HfZrMoSe6 (space group R3)
functional: rev-vdW-DF2
mean density of states in a window of roughly ±0.2 eV centred on E_F: 0.510 states/eV per atom
degree of spin polarisation around E_F: 17.75 %
largest local magnetic moment (spin contribution): 1.069 μB